First-principles data

crystal, system, functional, remark, result
Hf(OtBu)4 adsorbed on amorphous Si3N4 with 4.3 NH2 and 4.3 NH per nm², "coverage 0.43 per nm², intact", r²SCAN+rVV10, "one small patch, and a learned potential made the glass; the surface is metastable, as it has a lower form", "surface deformation energy 0.23 eV; E_def(adsorbate) 0.43 eV; interaction term of the adsorption energy, with adsorbate and surface in their deformed geometries -1.83 eV; change in nonlocal dispersion energy on adsorption -0.89 eV"
gas-phase reaction Mo(N(CH3)2)4 + SiH3NHSiH3 → Mo(N(SiH3)2)(N(CH3)2)3 + HN(CH3)2, second reactant: a molecular model of an imide bridge; surface modeled: silicon nitride, ωB97X-D3(BJ), -, entropy change of the reaction at 298 K and 1 bar 7.3 J/(mol K); ΔZPE of reaction 4.5 kJ mol⁻¹
Co(PF₃)₄* on Co/Si-terminated CoSi(100), -, rev-vdW-DF2, "this method missed its lab check; some starts fell apart, so it may be short-lived", "E_f (vs. Co(s), HF(g), PH₃(g), H₂(g)) -8.29 eV"
HfI₄ adsorption complex on clean Ru(0001), "coverage 0.99 per nm², intact", r²SCAN+rVV10, "this method missed its lab check; partly dissociated, with a bond stretched by over 18%", "E_slab+ads − E_slab − E_ads,free -5.67 eV"
CHNH₂* on Al/Ir-terminated IrAl(110), -, optB88-vdW//rev-vdW-DF2, the same calculation in rev-vdW-DF2 missed its lab check, "formation energy referenced to gas-phase CH₄, NH₃ and H₂ 0.71 eV"
"Ta(NMe2)5 adsorbed on fluorinated monoclinic HfO2(-111), with 18.3 F per nm²", "coverage 0.76 per nm², intact", r²SCAN+rVV10, "the surface is metastable, as it has a lower form; a bond of the surface opens", "surface deformation energy 2.76 eV; E_def(adsorbate) 1.79 eV; interaction term of the adsorption energy, with adsorbate and surface in their deformed geometries -6.44 eV; change in nonlocal dispersion energy on adsorption -0.48 eV"
"near-interface As dangling bond backed by Al, Ga and In (one each) in an Al₂O₃ on As-terminated In₀.₅Ga₀.₅As(001) stack", "1.0 Å into the In0.5Ga0.5As from interface 2, the lower As-terminated (001) face of In0.5Ga0.5As against Al2O3, total charge 0, reaction: As-H + H2O → As-OH + H2", HSE06, one path at one site in one model; an end point may not be fully relaxed; the path dips below its start; not checked against measurements, energy change of the reaction (products minus reactants) 1.16 eV
amorphous In-Ga-Zn oxide (In:Ga:Zn = 1:1:2), "Ga atom (bonded to 4 O; 3.10 Å from the defect) at an O vacancy holding one H (charge -1; as H on metal; the missing O was bonded to 1 In and 2 Zn; nearest metals Zn at 1.6 Å, Zn at 1.9 Å, In at 2.0 Å, Zn at 3.0 Å and Zn at 3.1 Å)", r2SCAN, "such values missed their lab check; a learned potential made the glass; it may ionize in a larger cell; metals trap two of the electrons, and in HSE06 such forms are almost never as stable as charge +1", ⁷¹Ga quadrupole coupling C_Q (eQV_zz/h) 12.9 MHz; η (EFG) 0.52